Simulation summary

Q: What does HSE06 hybrid DFT give for a substitutional Mg impurity at the Al site in α-Al2O3 (R-3c) (charge +1, spin 1, about C1 symmetry, nucleus: O with 3 Al at 1.84 to 1.92 Å and 1 Mg at 1.96 Å, 4.25 Å from the atom with the most spin)?
A: The principal ¹⁷O hyperfine value (smallest in size) is 2.12 MHz, the principal ¹⁷O hyperfine value (middle in size) is 2.22 MHz, the principal ¹⁷O hyperfine value (largest in size) is -20.4 MHz and the core-polarization part of the isotropic ¹⁷O hyperfine coupling is 6.12 MHz.

Task: estimate the RPBE//rev-vdW-DF2 result for the cleavage of adsorbed C2H2 into 2 surface-bound CH fragments on the Si-terminated (210) facet of TiSi (unit cell with b < c < a) (remark: not checked against measurements).
Answer: reaction energy (each species adsorbed separately) 0.45 eV

Task: estimate the r2SCAN meta-GGA result for an H interstitial at the Σ9 (221)/[1-10] symmetric tilt GB in CsCl-type RuAl (lowest-energy interstitial site, one solute atom per 0.80 nm²) (remark: not checked against measurements).
Answer: segregation energy from an interstitial site in bulk RuAl (negative if bound) -0.44 eV

Q: What does HSE06 on r²SCAN geometries give for an O atom (bonded to 2 In, 1 Ga and 1 Zn at 1.83 to 2.28 Å) in amorphous InGaZnO4 of low density (4.75 g/cm³) (defect-free, quenched sample 2) (remark: such values missed their lab check; a learned potential made the glass; the sign means little, as η is near 1)?
A: The quadrupole coupling C_Q of ¹⁷O is 4.32 MHz.